DFT results

crystal & space group & system & functional & result \\
\hline
CaIn2O4 & Pnma & - & r²SCAN & volume per atom 12.6 Å^3/atom \\
Ca6SnO8 & Fm-3m & - & r²SCANh & calculated energy band gap 4.76 eV \\
gallium chromium oxide (GaCrO3) & C2/m & - & HSEsol & calculated minimum direct energy gap 4.46 eV; density ρ 5.49 g/cm3; energy above the convex hull of competing phases 0 meV per atom \\
Al4GeO7 & Pmn21 & - & HSE & κL along a at room temperature (HSE06, BTE) 6.32 W/(m K); b-axis lattice thermal conductivity at room temperature (HSE06, phonon BTE) 9.19 W/(m K); κL,c (300 K, BTE, HSE06) 8.13 W/(m K); cutoff MFP giving half of the total lattice thermal conductivity at room temperature by the BTE with the HSE06 hybrid functional 52.7 nm; HSE06-BTE average κ_lat at room temperature with no isotope scattering 7.97 W/(m K); τ_4ph⁻¹/τ_tot⁻¹ for heat-carrying phonons at room temperature (HSE06, Boltzmann equation) 11.9 % \\
intermetallic Ca2Pd3Au & R-3m & - & r²SCAN & K0 103 GPa \\
BiInO3 (bismuth indate) & Pna21 & - & r²SCAN, harmonic & maximum phonon energy ħω_max (r²SCAN) 595 cm^-1; r2SCAN minimum phonon frequency ω_min over cell-doubling modes (< 0 if imaginary) 45 cm^-1; first phonon band gap edge ratio from r2SCAN (upper/lower, 1 when there is no gap) 1; r2SCAN rms vibrational amplitude of In per Cartesian direction at 0 K 0.0331 Å; mean vibration frequency of indium atoms with the r²SCAN meta-GGA 171 cm^-1; ⟨F⟩_In (r²SCAN) 248 N/m \\
lanthanum niobium oxide (LaNb3O9) & P21/m & - & HSE & calculated minimum direct energy gap 5.07 eV; density ρ 4.86 g/cm3; energy above the convex hull of competing phases 78 meV per atom \\
intermetallic Li2Cu7Zn3 & Fmmm & - & isotropic Eliashberg theory in r²SCAN & Tc (isotropic Migdal–Eliashberg) 0.0 K \\
BaZnOTe & R3m & temperature: 300 & r²SCAN & κph ∥ c (300 K, BTE, r2SCAN) 2.82 W/(m K) \\
nickel arsenide (Ni7As) & Fm-3m & - & r²SCAN, from the optical spectrum & plasma frequency of the conduction electrons 4.22 eV \\
intermetallic Fe5Ni4 & I4/mmm & - & r²SCAN & Ep,mid/Ep,max of the three principal plasma energies 0.99; planar-surface αs 34 %; light transmittance τv of a layer of thickness 10 nm under daylight illumination 18 %; plasmonic quality factor −ε1/ε2 at 633 nm 0.28; reflectance (633 nm) 64 %; reflectivity difference ΔR between polarisations at λ = 633 nm 5 points \\
intermetallic Ba2CdGa7 & P-4m2 & - & anisotropic Eliashberg theory in r²SCAN & anisotropic Eliashberg Tc with the r2SCAN functional (incl. SOC correction, if any) 0.1 K \\